Calculated properties

## Au<sub>3</sub>Ag (Cmmm), neutral Au vacancy defect (next to 4 Ag and 8 Au), gold-rich, 32 atoms/cell
WC results
remark: doubtful: it includes the strain energy of another functional's geometry
formation energy: 1.21 eV

## rhombohedral UCaO<sub>4</sub>, neutral U vacancy defect, 24-site supercell, all Δμ = 0 relative to the elemental phases
SevenNet-l3i5 (machine-learned potential) results
formation energy: 21.24 eV

## ordered Ni<sub>2</sub>Ge<sub>0.75</sub>Si<sub>0.25</sub> (Imm2), neutral Ni vacancy defect (site 2 of 5), 36-site supercell, all Δμ = 0 relative to the elemental phases
GGA-PBEsol results
formation energy: 0.42 eV

## CoPtNi<sub>2</sub> (I-4m2), neutral Co vacancy defect, 32-site supercell, all Δμ = 0 relative to the elemental phases
r²SCAN results
remark: doubtful: the cells may be in different spin or electronic states, so their differences needn't come from the stated change
formation energy: 1.23 eV

## SrZn<sub>3</sub>Ga<sub>2</sub> (P6/mmm), neutral Zn-on-Ga antisite, 36-site supercell, all Δμ = 0 relative to the elemental phases
optPBE-vdW results
remark: doubtful: it includes the strain energy of another functional's geometry
formation energy: -0.14 eV

## Ag<sub>2</sub>Cu<sub>3</sub>Al<sub>2</sub> (R3m), neutral C interstitial, 28-site supercell, all Δμ = 0 relative to the elemental phases
GGA-PBEsol results
formation energy: 1.74 eV

## Ca<sub>2</sub>IrPd<sub>3</sub>Ga<sub>4</sub> (P-4m2), neutral Ir interstitial, 30-site supercell, all Δμ = 0 relative to the elemental phases
GGA-PBEsol results
formation energy: 1.21 eV

## ordered La<sub>3</sub>Sn<sub>0.5</sub>Ge<sub>0.5</sub> (P4/mmm), neutral La vacancy defect (next to 8 La and 4 Sn), 32-site supercell, all Δμ = 0 relative to the elemental phases
PET-OMAD-S (machine-learned potential) results
formation energy: 1.16 eV

## In<sub>7</sub>P<sub>4</sub>Sb<sub>3</sub> (P1), neutral P vacancy defect (site 4 of 4), 28-site supercell, all Δμ = 0 relative to the elemental phases
GGA-PBEsol results
formation energy: 2.11 eV

## BaPtAl<sub>2</sub> (Cmcm), neutral Al-on-Pt antisite, 32-site supercell, all Δμ = 0 relative to the elemental phases
GGA-PBEsol results
formation energy: 2.27 eV

## Ba<sub>5</sub>LaO<sub>6</sub> (C2/m), neutral O vacancy defect (site 1 of 2), 36-site supercell, all Δμ = 0 relative to the elemental phases
MACE-MPA-0 (machine-learned potential) results
formation energy: 6.61 eV

## VNi6Si (P4/mmm), neutral Ni-on-Si antisite, 32-atom cell, from the pure elements
PET-OMat-S (machine-learned potential) results
formation energy: 1.58 eV

## PdAu2In (I-4m2), neutral In vacancy, 32-atom cell, from the pure elements
r²SCAN results
formation energy: 1.38 eV

## MoOCl<sub>3</sub> (C2), neutral Cl vacancy defect (site 1 of 3), 30-site supercell, all Δμ = 0 relative to the elemental phases
HSE06 results
remark: doubtful: it includes the strain energy of another functional's geometry
formation energy: 2.83 eV

## TiNbMo<sub>6</sub> (Amm2), neutral H interstitial, 32-site supercell, all Δμ = 0 relative to the elemental phases
HSE06 results
remark: doubtful: it includes the strain energy of another functional's geometry
formation energy: -0.15 eV

## La<sub>2</sub>Pt<sub>4</sub>Al<sub>3</sub>Sn (P-4m2), neutral La-on-Al antisite (4-fold site), 30-site supercell, all Δμ = 0 relative to the elemental phases
BEEF-vdW results
formation energy: 0.55 eV